DFT results

## NdHO (space group P4/nmm)
r2SCAN results
field gradient Vzz (O): -0.61 ×10²¹ V/m²
field gradient's asymmetry (O): 0.43
quadrupole coupling size (O): 0.375 MHz
highest NQR line (O): 0.109 MHz
field gradient Vzz (H): -0.093 ×10²¹ V/m²
field gradient's asymmetry (H): 0.32